Simulation summary

When the (112̄0) surface of Ba₂TlPCl₂ [No. 187] (8.9 Å thick film) is calculated with PBE0@PBE, the calculated Eg is 1.9 eV. We ran PET-OMAD-S (machine-learned potential) on Ag substituting for Au in Pt6AuGa [P4/mmm] (1 in 4) and found that its substitution energy E_sub is 0.0 eV. When an arsenic-for-selenium substitution in Zn₇S₄Se₃ [No. 146] (1 out of 6) is calculated with HSE06 hybrid DFT, the substitution energy E_sub is 2.8 eV. We ran HISS+SOC on the (100) surface of PtB [I4/mmm] (9.5 Å film) and found that its DOS within ~0.2 eV of EF is 0.217 states/eV per atom. We ran HSE06+D3(BJ) on a sheet of Mo₅S₇SeTe₂ [No. 8] (2 monolayers) (remark: doubtful) and found that its CBM depth below vacuum is 4.2 eV. We ran vdW-DF-cx on the (001) surface of ScNi₈P₂ [No. 12] (13.4 Å thick film) and found that its vacuum work function is 4.5 eV. We ran PET-MAD-S 1.6 (machine-learned potential) on a neutral platinum vacancy in Pt₂BiSb [No. 187] (32 atoms per supercell, pure elements as reference) and found that its formation energy is 0.5 eV. When a sheet of ScOCl [No. 59] (2 monolayers) is calculated with SevenNet-l3i5+D3(BJ) (machine-learned potential), the cleaving energy is 0.2 J m-2. When Ca substituting for Sc in rock-salt ScN [Fm-3m] (1 in 27) is calculated with r2SCAN meta-GGA, the substitution energy E_sub is 3.7 eV. We ran DFT (PBEsol) on AgGa4Al3 [C2/m] and found that its DOS within ~0.2 eV of EF is 0.389 states/eV per atom. When the (010) surface of La2NiPtO6 [P21/c] (11.3 Å film) is calculated with HSE12s, the calculated Eg is 1.6 eV. When the (112̄0) surface of Pb₂CdSTe₂ [No. 164] (13.0 Å thick film) is calculated with MS1 (remark: doubtful: the cells may differ in a second way, such as a distortion that only some of them made, so their differences needn't come from the stated change), the CBM depth below vacuum is 3.9 eV. We ran HSE06 hybrid DFT on YCu4 [Fmmm] and found that its DOS within ~0.4 eV of EF is 0.371 states/eV per atom. When Ti₅Ni₄Pd₂Al [No. 44] is calculated with DFT (PBEsol), the DOS within ~0.4 eV of EF is 1.073 states/eV per atom, the spin polarisation of the electronic states near the Fermi level is -0.17 %, the highest spin magnetic moment among all atomic sites is 0.245 μB and the mixing energy relative to Ti₅Ni₆Al and Ti₅Pd₆Al in the Immm structure is 24.35 meV per atom. We ran vdW-DF-cx on a sheet of Cu₂SnCl₆ [No. 148] (1L nanosheet) and found that its formation energy is -0.8 eV atom⁻¹. When a silver-for-rhodium substitution in Y₃IrRhPtZn₃ [No. 143] (1 out of 6) is calculated with HSE06 hybrid DFT, the substitution energy E_sub is 1.3 eV. We ran r2SCAN meta-GGA on the (111) surface of Ba₂Sr₆Au [No. 225] (21.1 Å thick film) and found that its nearest-neighbor distance averaged over all atoms is 3.354 Å, its distance between the top and bottom atomic planes of the slab is 17.74 Å and its separation of the closest pair of atoms is 3.055 Å. When cobalt on a lattice site in Rh (1 out of 27) is calculated with DFT (PBEsol), the DOS within ~0.4 eV of EF is 1.396 states/eV per atom, the spin polarisation of the electronic states near the Fermi level is 2.21 %, the total magnetic moment per cell is 2.07 μB and the highest spin magnetic moment among all atomic sites is 1.492 μB. We ran DFT (PBEsol) on ScInZnSe₃ [No. 63] and found that its B0 is 34 GPa. We ran DFT (PBEsol) on TiPd₂In [No. 194] and found that its DOS within ~0.2 eV of EF is 0.395 states/eV per atom, its G_Hill is 45.44 GPa, its Hill Young's modulus EH is 124.0 GPa, its single-crystal elastic constant C11 is 228.8 GPa, its single-crystal elastic constant C12 is 131.8 GPa and its single-crystal elastic constant C13 is 98.54 GPa. We ran DFT (PBEsol) on the (001) surface of Zr₂InN [No. 63] (4.6 Å thick film) and found that its surface formation energy is 1.4 J m-2. When the (0001) surface of BiAs₃ [No. 166] (11.0 Å thick film) is calculated with HSE06 hybrid DFT (remark: doubtful: it includes the strain energy of another functional's geometry), the surface formation energy is 0.1 J m-2. When Ga3B5N7As [R3m] is calculated with r2SCAN+D3(BJ), the formation energy is -0.6 eV atom⁻¹. We ran DFT (PBEsol) on a neutral selenium vacancy (site 3 of 3) in Sc₆PtSe₅ [No. 12] (36 atoms per supercell) and found that its DOS within ~0.4 eV of EF is 0.549 states/eV per atom.